Computed values

- antiparallel BL PtSe₂ in the AbC AcB → AbC BaC sliding transition, εxx = εyy = -2%, atomic planes listed from the bottom, A/B/C for anions and a/b/c for cations: optB86b-vdW (remark: not checked against measurements) lattice parameter fixed to that of the isolated monolayer at the same strain 3.636 Å, change in electrostatic potential difference across the slab (vacuum above minus vacuum below) -160.2 mV, magnitude of ΔP_2D/2 on switching (out-of-plane dipole per unit area) 0.709 pC/m, second-order 2D elastic constant C11 of a single sheet 74.4 N/m, second-order 2D elastic constant C12 of a single sheet 24.0 N/m
- 4-layer stack of H-MoTe2 in AbA BcB CaC AbA stacking, stacking written from the bottom layer up, anion sites capitalized: rev-vdW-DF2 (remark: not checked against measurements) lattice constant (fixed at the monolayer value) 3.523 Å, interlayer E_bind (per interface) 22.79 meV Å⁻², electrostatic potential jump from the vacuum below to the vacuum above -175.8 mV, vertical 2D polarization (up is positive) -1.557 pC/m